DFT results

When monoclinic NaCu3Hg2Ge2S8 [C2] is calculated with r2SCAN meta-GGA, the hole mass (harmonic mean over directions) is 0.364 m_e and the energy of mixing from Na2HgGeS4 and Cu2HgGeS4 in the I-42m structure is 19.07 meV/atom.

We ran rVV10 on neutral H at an interstitial site in trigonal Li2PdBr6 [P-31m] (pure-element reservoirs, 27-atom supercell) (remark: doubtful) and found that its formation energy is 0.21 eV.

We ran vdW-DF-C09 on orthorhombic Y6Rh5Ga(001) [Immm] (t_film = 21.7 Å) and found that its work function is 2.89 eV.

We ran DFT (PBEsol) on a neutral O vacancy (site 3 of 8) in BaSr3Zr4O12 [Pm] (40-atom cell, from the pure elements) and found that its formation energy is 6.67 eV.

We ran DFT-LDA on monoclinic HfZrTaSe6 [Cm] and found that its density of states within about 0.4 eV of the Fermi level is 0.365 states/eV per atom.

When tetragonal Y5PtSe4 [I4/mmm] is calculated with PET-OMat-S (machine-learned potential), the shear modulus (Hill average) is 27.78 GPa, the Young's modulus (Hill average) is 74.30 GPa, the elastic constant C11 is 115.4 GPa, the elastic constant C12 is 88.24 GPa, the elastic constant C13 is 36.75 GPa and the elastic constant C33 is 133.8 GPa.

We ran DFT (PBEsol) on the (10-10) surface of Y3MnAl3Si2 [P-62m] (17.7 Å film) (remark: not the ground state) and found that its mean distance to the nearest neighbour is 2.693 Å, its distance between the film's outermost nuclei is 16.57 Å and its shortest distance between two atoms is 2.602 Å.

We ran optB88-vdW on rhombohedral Sr2Ca2La4In7Sn [R-3m] (distant dopant pair) (remark: doubtful: it includes the strain energy of another functional's geometry) and found that its interaction energy of the pair (negative for attraction) is -0.038 eV.

We ran CAM-B3LYP on monoclinic ordered Sn0.25Ge0.75Se2 [C2] and found that its computed widest gap near the Fermi level is 5.128 eV and its computed gap between filled and empty levels is 5.128 eV.

We ran DFT (PBEsol) on Sb substituting for Te (next to 5 Pb and 1 Sn) in Pb3Sn2HgTe6 [Pm] (1 in 12) and found that its density of states within about 0.4 eV of the Fermi level is 0.356 states/eV per atom.

We ran mBEEF on neutral Li at an interstitial site in PbFCl-type EuOCl [P4/nmm] (calculated in a cell of 24 atoms) and found that its density of states within about 0.4 eV of the Fermi level is 0.790 states/eV per atom, its spin polarisation near the Fermi level is 100 %, its net spin moment of the cell is 49 μB and its largest spin moment on one atom is 6.200 μB.

We ran r2SCAN meta-GGA on a (010) film of Ba2Ag2Sn (about 13 Å thick (on the ordered crystal's own axes), with Cu for the outermost Ag) and found that its computed band gap is 0.00 eV.